First-principles data

Compound & Space group & Theory & Effective mass of electrons [m_0] \\
\hline
K₂NaH₃ & #164 & r2SCAN & 0.54 \\
K₅MnH₈ & #65 & r2SCAN & 2.80 \\